{"compound": "monolayer NbOBr2 (NbOI2 type)", "system": "subjected to -1% biaxial strain, after structural optimization of a polar input geometry", "method": "GGA-PBEsol", "remark": "not checked against measurements", "2-dimensional stress along the metal–oxygen chain axis, positive when tensile [N/m]": -1.20, "in-plane 2D stress along the halogen-bridged direction (positive = tensile) [N/m]": -0.73}